Computed values

| compound | space group | system | functional | remark | result | expt. |
|---|---|---|---|---|---|---|
| HfNbN2 | No. 187 | - | DFT (PBE) | - | DOS within ~0.2 eV of E_F 0.349 states/eV per atom; mean Fermi velocity ⟨v_F⟩ 4.543 10⁵ m/s | - |
| chalcopyrite cadmium germanium phosphide | - | +1.5% uniaxial strain along [100] | DFT (r2SCAN) | - | c-axis lattice parameter 10.76 angstrom; mass density 4.542 g/cc; ⟨d_NN⟩ 2.396 angstrom; shortest bond length from Cd to its first coordination sphere 2.572 angstrom; maximum distance from Cd to its first-shell neighbors 2.575 angstrom; avg. transverse strain ε_T -0.503 % | unstrained CdGeP2 (chalcopyrite, I-42d): a = 5.741, c = 10.775 Å (298 K), density 4.48 g/cm³ |
| HfZrN2Br2 | - | sheet | DFT-LDA | doubtful | IP 6.4 eV | - |
| ScGaN2 | No. 156 | +3% biaxial strain in the (11-20) plane | hybrid DFT (HSE06) | - | computed direct gap E_g,dir 2.910 eV | - |
| Pd2Ge | No. 194 | at 3 GPa | revPBE | - | atomic volume 15 A^3/atom | - |
| LaNbS4 | No. 8 | at 1.5 GPa | PBE+D3(BJ) | - | atomic volume 21 A^3/atom | - |
| Mg2Cd4Se3Te3 | No. 156 | -1.6% uniaxial strain along [11-20] | DFT (PBEsol) | - | avg. transverse strain ε_T 0.551 % | - |
| NiCu | P4/nmm | - | DFT (PBE) | - | Drude plasma frequency for light polarized along c 5.175 eV; direction-averaged ρλ 7.334 10⁻¹⁶ Ω m²; in-plane ρ_0 × λ (⊥ c) 6.725 10⁻¹⁶ Ω m²; ρ × λ parallel to the c axis 8.958 10⁻¹⁶ Ω m² | - |
| MgPbZr2S6 | No. 25 | +0.5% biaxial strain in the (100) plane | DFT (PBEsol) | - | atomic volume 27 A^3/atom | - |
| CdZnTe2 | No. 156 | - | DFT (PBEsol) | - | bulk modulus B 45 GPa | - |
| Mg3Zn5S7Se | P3m1 | -2% biaxial strain in the (11-20) plane | PET-OMat-S (machine-learned potential) | - | atomic volume 21 A^3/atom | - |
| AgCdCoF6 | No. 163 | - | PBE+U | - | enthalpy of formation -2.1 eV/atom | - |
| InB7N8 | No. 44 | - | PBE+D3(BJ) | - | mass density 3.106 g/cc; ⟨d_NN⟩ 1.503 angstrom; lattice parameter along the a axis 2.621 angstrom; lattice constant b 26.09 angstrom; c-axis lattice parameter 4.730 angstrom; average In-site bond length (3 nearest neighbors) 1.786 angstrom | - |
| Ag2CO3 | C2/c | on the lattice of K2CO3 | DFT (PBE) | - | ⟨d_NN⟩ 1.650 angstrom; average Ag-site bond length (6 nearest neighbors) 2.792 angstrom | - |
| Pb3Ge2Se5 | No. 166 | - | r2SCAN+rVV10 | - | atomic volume 26 A^3/atom | - |
| MgCdZn4S6 | No. 160 | - | DFT (PBE) | - | computed E_gap 1.8 eV | - |
| Be3MgS2Se2 | No. 160 | - | DFT (PBE) | - | computed E_gap 1.9 eV | - |
| AlBi2FeO6 | No. 146 | on the lattice of ScBi2FeO6 | DFT (PBE) | doubtful | CBM effective mass 4.73 m0 | - |
| Na3CaBiSe4 | P-43m | - | DFT (PBEsol) | - | enthalpy of formation -0.8 eV/atom | - |
| CuAlO2 | R3m | - | WC | doubtful: it includes the strain energy of another functional's geometry | enthalpy of formation -1.7 eV/atom | - |
| PbSiCSn | No. 8 | - | DFT (PBEsol) | - | mass density 7.327 g/cc; ⟨d_NN⟩ 2.261 angstrom; lattice parameter along the a axis 27.23 angstrom; lattice constant b 3.214 angstrom; c-axis lattice parameter 5.817 angstrom; conventional-cell β 102.1 degrees | - |
| Hf2TiVO8 | Cmm2 | - | MACE-MPA-0 (machine-learned potential) | - | atomic volume 12 A^3/atom | - |
| RbKAu6S4 | No. 8 | -2.25% uniaxial strain along [001] | DFT (PBE) | - | CBM effective mass 0.37 m0 | - |
| titanium nitride (TiN) | - | at 6 GPa | DFT-LDA | - | density of states at the Fermi level 0.385 states/eV per atom; mean Fermi velocity ⟨v_F⟩ 7.651 10⁵ m/s | - |